[optB88-vdW//rev-vdW-DF2] AlH3(N(CH3)3) adsorbed on Mo(110) precovered with 10.7 F per nm², 1.12 nm² cell (remark: the same calculation in rev-vdW-DF2 missed its lab check on clean surfaces; the layer rearranges into a higher form than its reference, and a lower one may exist; an adsorbed state may be short-lived; it may split as it lands; the layer has a lower arrangement that the search missed): adsorption energy (negative if bound) = -3.13 eV, change in adsorption energy from the clean surface (positive if weaker) = 0.29 eV
[ωB97M-V//r2SCAN+rVV10] trisilylamine adsorbed on Si0.5Ge0.5(100)-(2×1), with one H on each dimer atom, associative (non-dissociative) adsorption at 0.82 nm⁻² (remark: not checked against measurements; one random arrangement of the alloy): adsorption energy (negative if bound) = -0.59 eV
[rev-vdW-DF2//r2SCAN+rVV10] benzotriazole adsorbed on amorphous SiO2 with 4.1 Si-CH3 per nm², associative (non-dissociative) adsorption at 0.69 nm⁻² (remark: not checked against measurements; one small patch, and a learned potential made the glass): adsorption energy (negative if bound) = -0.76 eV
[RPBE//rev-vdW-DF2] CO* on Si-terminated tetragonal MoSi2(112) with Cl* preadsorbed at 2.4 nm⁻², in-plane cell area 1.65 nm² (remark: the same calculation in rev-vdW-DF2 missed its lab check on clean surfaces): adsorption energy (negative if bound) = -0.49 eV
[RPA+rSE@PBEsol//r2SCAN+rVV10] H2S adsorbed on bare rutile TiO2(110), coverage 0.87 per nm², intact (remark: this method missed its lab check; depends on the slab's thickness): adsorption energy (negative if bound) = -0.93 eV
[rev-vdW-DF2//r2SCAN+rVV10] SiMe2(NMe2)2 adsorbed on fluorinated monoclinic HfO2(001), with 7.6 bridging F per nm², associative (non-dissociative) adsorption at 0.95 nm⁻² (remark: not checked against measurements; one of several forms of this termination; the surface is metastable, as it has a lower form): adsorption energy (negative if bound) = -1.05 eV
[ωB97M-V//r2SCAN+rVV10] Cl2 adsorbed on hydroxylated rutile SnO2(110), with 4.7 terminal OH and 4.7 bridging OH per nm², associative (non-dissociative) adsorption at 0.78 nm⁻² (remark: not checked against measurements; depends on the slab's thickness): adsorption energy (negative if bound) = -0.31 eV
[r2SCAN+rVV10] atomic H adsorbed on GaN(10-10), with one OH on each top Ga and one H on each top N, coverage of 1.01 × 10¹⁴ cm⁻² (remark: not checked against measurements; a self-trapped state could be lower; the gap nearly closes, so it's sensitive to the cell and method): adsorption energy (negative if bound) = -0.70 eV, adsorption energy (against half a free H2 molecule) = 1.63 eV
[rev-vdW-DF2] atomic Cl adsorbed on Al/Ni-terminated NiAl(110) precovered with 6.4 CH per nm², 0.94 nm² cell (remark: this method missed its lab check on clean surfaces; the surface itself rearranges; the layer has a lower arrangement that the search missed): adsorption energy (negative if bound) = -3.39 eV, change in adsorption energy from the clean surface (positive if weaker) = -0.07 eV
[vdW-DF2] bis(bis(trimethylsilyl)amido)tin adsorbed on bare Cu(111), associative (non-dissociative) adsorption at 0.67 nm⁻² (remark: the same calculation in r2SCAN+rVV10 missed its lab check): adsorption energy (negative if bound) = -1.05 eV
[RPBE-D3//r2SCAN+rVV10] H2O adsorbed on α-Al2O3(0001) fluorinated to 5.1 terminal (μ1) F and 5.1 bridging F per nm², associative (non-dissociative) adsorption at 0.73 nm⁻² (remark: not checked against measurements; a bond of the surface opens): adsorption energy (negative if bound) = -1.08 eV
[optB88-vdW//rev-vdW-DF2] SiI2 on CsCl-type RuSi(110) terminated by both Ru and Si (remark: the same calculation in rev-vdW-DF2 missed its lab check; some starts fell apart, so it may be short-lived): adsorption energy (negative if bound) = -2.65 eV, formation energy (against HI(g), SiH4(g) and H2(g)) = -2.78 eV
[HSE06-D3//r2SCAN+rVV10] Si(100)-(2×1) with one F on each dimer atom and adsorbed H2S, associative (non-dissociative) adsorption at 0.85 nm⁻² (remark: not checked against measurements): adsorption energy (negative if bound) = -0.31 eV
[RPBE-D3//r2SCAN+rVV10] hexafluorobutadiene adsorbed on bare bixbyite In2O3(111), associative (non-dissociative) adsorption at 0.56 nm⁻² (remark: not checked against measurements; electrons probably enter the slab's conduction band, so it's sensitive to the cell and method; a lower structure may have been missed; a bond of the surface opens): adsorption energy (negative if bound) = -2.52 eV
[r2SCAN+rVV10] SiH2Cl2 adsorbed on amorphous Si3N4 (NH2: 4.3 nm⁻², NH: 4.3 nm⁻²), associative (non-dissociative) adsorption at 0.86 nm⁻² (remark: not checked against measurements; one small patch, and a learned potential made the glass; the surface is metastable, as it has a lower form): adsorption energy (negative if bound) = -0.90 eV
[r2SCAN+rVV10] EtOH adsorbed on bare wurtzite ZnO(10-10), associative (non-dissociative) adsorption at 0.75 nm⁻²: adsorption energy (negative if bound) = -1.57 eV